Task: estimate the r²SCAN result for SSc5Se4 (No. 87).
Answer: G-modulus 49 GPa and modulus of elasticity in tension 123 GPa

Task: estimate the r²SCAN+rVV10 result for BeCd4In2Te8 (No. 119).
Answer: G-modulus 16 GPa and modulus of elasticity in tension 43 GPa

Task: estimate the r²SCAN+rVV10 result for SSeSn2 (No. 11).
Answer: G-modulus 21 GPa and modulus of elasticity in tension 51 GPa

Q: What does r²SCAN give for barium indate (No. 61)?
A: The G-modulus is 25 GPa and the modulus of elasticity in tension is 65 GPa.

Q: What does r²SCAN+rVV10 give for Bi4Sb3Te (No. 164)?
A: The G-modulus is 19 GPa and the modulus of elasticity in tension is 48 GPa.

Task: estimate the r²SCAN result for Ga2InSb3 (No. 9).
Answer: G-modulus 30 GPa and modulus of elasticity in tension 75 GPa

Q: What does r²SCAN give for GeS3Sc6 (No. 11)?
A: The G-modulus is 45 GPa and the modulus of elasticity in tension is 116 GPa.

Task: estimate the r²SCAN+U result for CF5MnO3Sr2 (No. 14).
Answer: G-modulus 24 GPa and modulus of elasticity in tension 63 GPa

Q: What does r²SCAN+rVV10 give for AuIn3Sr2 (No. 8)?
A: The G-modulus is 27 GPa and the modulus of elasticity in tension is 67 GPa.

Q: What does r²SCAN give for TmCuMo2O8 (C2/c)?
A: The G-modulus is 55 GPa and the modulus of elasticity in tension is 146 GPa.

Q: What does r²SCAN give for Mg3Ir2P2 (C2/m)?
A: The G-modulus is 41 GPa and the modulus of elasticity in tension is 106 GPa.

Q: What does r²SCAN give for barium pyroarsenate (No. 2)?
A: The G-modulus is 21 GPa and the modulus of elasticity in tension is 55 GPa.

Q: What does r²SCAN give for Ag2CdSnSe2S2 (C2)?
A: The G-modulus is 14 GPa and the modulus of elasticity in tension is 38 GPa.

Q: What does r²SCAN give for O7Sn2Sr3 (No. 36)?
A: The G-modulus is 65 GPa and the modulus of elasticity in tension is 169 GPa.

Task: estimate the r²SCAN result for delta-tantalum nitride.
Answer: G-modulus 117 GPa and modulus of elasticity in tension 316 GPa
In experiments on TaN (ε, P-62m), the Young's modulus is 575.65 GPa (293 K).

Task: estimate the r²SCAN+U result for CrFe3O16V4 (No. 5).
Answer: G-modulus 56 GPa and modulus of elasticity in tension 149 GPa